Mo$_{2}$BaAs$_{2}$ (I4/mmm, No. 139) by r2SCAN meta-GGA -> D(E) averaged from about 0.2 eV below to about 0.2 eV above E$_{F}$ 0.534 states/eV per atom
Co$_{2}$Fe$_{3}$ (Fmmm, No. 69), ε$_{biax}$ = -1% in the (100) plane by GGA-PBEsol -> D(E) averaged from about 0.2 eV below to about 0.2 eV above E$_{F}$ 1.201 states/eV per atom, spin polarization P close to the Fermi level -35.72 %, largest single-site spin moment (m$_{max}$) 2.377 μ_B, total energy per atom referenced to zero strain 1.667 meV atom⁻¹, mean in-plane stress σ$_{∥}$ (positive = tensile) -2.139 GPa
In$_{3}$Cu$_{7}$ (C2, No. 5) by GGA-PBEsol -> D(E) averaged from about 0.2 eV below to about 0.2 eV above E$_{F}$ 0.257 states/eV per atom
VTaCN (R3m, No. 160), fixed TaNbCN cell by GGA-PBEsol -> D(E) averaged from about 0.2 eV below to about 0.2 eV above E$_{F}$ 0.504 states/eV per atom, Fermi velocity averaged over the Fermi surface 4.078 10⁵ m/s
BiCrSrBaSe$_{6}$ (F$\bar{4}$3m, No. 216) by LAK -> D(E) averaged from about 0.2 eV below to about 0.2 eV above E$_{F}$ 0.717 states/eV per atom, spin polarization P close to the Fermi level 11.62 %, largest single-site spin moment (m$_{max}$) 2.989 μ_B
Ti$_{2}$LaSbO$_{6}$ (Cm, No. 8), at 8 GPa by GGA-PBEsol -> D(E) averaged from about 0.2 eV below to about 0.2 eV above E$_{F}$ 0.139 states/eV per atom
Pt3SSe5 (P3m1), +3% biaxial strain in the (0001) plane by DFT-LDA -> D(E) averaged from about 0.2 eV below to about 0.2 eV above E$_{F}$ 0.229 states/eV per atom, total energy per atom referenced to zero strain 17.27 meV atom⁻¹, mean in-plane stress σ$_{∥}$ (positive = tensile) 4.942 GPa
WSi (Cmmm, No. 65), fixed TiSi cell by r2SCAN meta-GGA -> D(E) averaged from about 0.2 eV below to about 0.2 eV above E$_{F}$ 0.700 states/eV per atom, Fermi velocity averaged over the Fermi surface 7.082 10⁵ m/s
NiCoI$_{4}$ (C2/m, No. 12), +3% equibiaxial strain in (100), other strain components zero by rev-vdW-DF2 -> D(E) averaged from about 0.2 eV below to about 0.2 eV above E$_{F}$ 0.767 states/eV per atom, spin polarization P close to the Fermi level 47.45 %, largest single-site spin moment (m$_{max}$) 1.140 μ_B, total energy per atom referenced to zero strain 13.73 meV atom⁻¹, mean in-plane stress σ$_{∥}$ (positive = tensile) 2.572 GPa
Mn$_{2}$ScInO$_{6}$ (P$\bar{3}$m1, No. 164), spins antiparallel between neighbouring (0001) planes by GGA-PBEsol -> D(E) averaged from about 0.2 eV below to about 0.2 eV above E$_{F}$ 0.134 states/eV per atom, largest single-site spin moment (m$_{max}$) 3.323 μ_B, E − E$_{FM}$ (FM-initialized reference) -1.40 meV per Mn atom
L12 Ir$_{3}$Nb by r2SCAN meta-GGA -> D(E) averaged from about 0.2 eV below to about 0.2 eV above E$_{F}$ 0.347 states/eV per atom, Fermi velocity averaged over the Fermi surface 6.492 10⁵ m/s, modulus of rigidity (Hill average) 217.8 GPa, Young's modulus (Voigt–Reuss–Hill average) 535.9 GPa, C$_{11}$ 554.3 GPa, C$_{12}$ 219.1 GPa
HfTiNbN3 (Imm2) by r2SCAN meta-GGA -> D(E) averaged from about 0.2 eV below to about 0.2 eV above E$_{F}$ 0.348 states/eV per atom
Al$_{2}$GaScAs$_{4}$ (I4/mmm, No. 139), fixed ScInAl$_{2}$As$_{4}$ cell by DFT-LDA -> D(E) averaged from about 0.2 eV below to about 0.2 eV above E$_{F}$ 0.459 states/eV per atom
AuLuGe (P6$_{3}$mc, No. 186), under uniaxial strain of +1.5% in the [11$\bar{2}$0] direction by MS2 (remark: doubtful) -> D(E) averaged from about 0.2 eV below to about 0.2 eV above E$_{F}$ 0.143 states/eV per atom
Cd3BN3 (P4/mmm) by rVV10 -> D(E) averaged from about 0.2 eV below to about 0.2 eV above E$_{F}$ 0.091 states/eV per atom
MnCrY$_{2}$O$_{6}$ (P$\bar{6}$m2, No. 187), ε$_{biax}$ = +2.4% in the (10$\bar{1}$0) plane by GGA-PBE -> D(E) averaged from about 0.2 eV below to about 0.2 eV above E$_{F}$ 0.239 states/eV per atom, spin polarization P close to the Fermi level 100 %, largest single-site spin moment (m$_{max}$) 3.637 μ_B, total energy per atom referenced to zero strain 9.778 meV atom⁻¹, mean in-plane stress σ$_{∥}$ (positive = tensile) 5.151 GPa